First-principles data

According to r2SCAN meta-GGA, hexagonal Th2ZrB6C3 [P6/mmm, hexagonal] has a states at the Fermi level per eV per atom of its element (Th 6d) of 0.14, a states at the Fermi level per eV per atom of its element (Th 5f) of 0.25, a states at the Fermi level per eV per atom of its element (Zr 4d) of 0.94, a states at the Fermi level per eV per atom of its element (B 2p) of 0.10 and a states at the Fermi level per eV per atom of its element (C 2p) of 0.22.

At the r2SCAN meta-GGA level, eta-Mo3Fe3N [Fd-3m, cubic] shows an energy of formation of -0.1 eV/atom.

At the r2SCAN meta-GGA level, tetragonal Cs3O(NO2) [I4cm, tetragonal] shows an electron mass (in the ab plane) of 16 m_e and an electron mass (along c) of 31 m_e.

At the r²SCAN+rVV10 level, monoclinic BaAgAuBi2 [P21/m, monoclinic] shows a colour CIELAB (L*) of 74, a colour CIELAB (a*) of 3, a colour CIELAB (b*) of -4 and a colour CIELAB (C*) of 5.

According to r2SCAN meta-GGA, CsEu2F8 [Cmmm] has a net moment of 1.0 μB/atom.

At the r2SCAN meta-GGA level, orthorhombic Tb3Ir3Ga8 [Immm, orthorhombic] shows a permittivity at 633 nm (ε1) of 6.6 and a permittivity at 633 nm (ε2) of 20.

At the r2SCAN meta-GGA level, monoclinic Au4Zn5Al [C2/m, monoclinic] shows a width of hyperbolic range of 0.00 eV and a mean interband ε2 from 800 to 2500 nm of 51.

At the r2SCAN meta-GGA level, tetragonal La2ZnTi3O10 [I-4m2, tetragonal] shows an elastic constant (C11) of 337 GPa, an elastic constant (C12) of 97.1 GPa, an elastic constant (C13) of 115 GPa, an elastic constant (C33) of 147 GPa, an elastic constant (C44) of 65.8 GPa and an elastic constant (C66) of 100 GPa.

At the r2SCAN meta-GGA level, the 193Ir Mössbauer spectrum of cubic Y4IrAg [F-43m, cubic] shows an isomer shift against Ir metal (Ir) of 2.73 mm/s.

According to r²SCAN+rVV10, orthorhombic Rb5Te2Br2 [Cmce, orthorhombic] has an energy of formation of -1.5 eV/atom.

At the r²SCAN+rVV10 level, monoclinic Bi(TeO3)I [P21/c, monoclinic] shows a gap slope with pressure of -13.9 meV/GPa, a calculated gap slope with log volume of 0.39 eV, a calculated least direct gap slope with log volume of -0.20 eV and a hydrostatic bulk modulus of 27.9 GPa.

At the r²SCAN+U shifted to the HSE06 gap level, monoclinic AgV(SO4)2 [C2/m, monoclinic] shows an onset of direct absorption at 1 per μm of 3.30 eV, a calculated onset above band gap of 0.51 eV, an onset of direct absorption at 10 per μm of 4.86 eV, a direct absorption at 589 nm of 0.00 per μm and an efficiency of an ideal solar cell 0.5 μm thick by direct absorption of 2.1 %.